With DFT-HSE06, we obtain for TiN [F-43m] (remark: doubtful: it includes the strain energy of another functional's geometry) a ΔE relative to the WC-type structure of -7.980 meV/atom.